When atomic N adsorbed on bare Ge(111), with adatoms and rest atoms (2×2) (surface concentration 0.60E14 cm-2) is calculated with r²SCAN+rVV10 (remark: a bond of the surface opens), the shortest bond from adsorbate N to surface Ge is 1.71 Å.